ZrAg$_2$MgSe$_4$ in I$\bar{4}$, no. 82, (001) biaxial strain, ε = +3.6%
functional: rMS-RPBEl
m$_h$* (harmonic average over directions): 1.138 m_e